PH₃ adsorbed on the clean Re(0001) surface, non-dissociative adsorption, θ = 0.95 nm⁻² by RPBE (remark: at best metastable, as a reacted form is lower in r2SCAN+rVV10) → shortest P_ads–Re_surf bond distance 2.42 Å